{"compound": "CdO4Pb3", "system": "two-dimensional (2D) nanosheet, ε_biax = +0.8% in plane", "method": "LDA", "E_strain [meV/atom]": 0.697, "mean in-plane 2D stress (positive = tensile) [N/m]": 0.840}
{"compound": "Pb3Se4Sn", "space_group": "Cmmm", "system": "under biaxial strain of -0.75% in the (001) plane", "method": "GFN1-xTB (tight binding)", "E_strain [meV/atom]": 1.553, "mean in-plane stress σ∥ (positive = tensile) [GPa]": -1.365}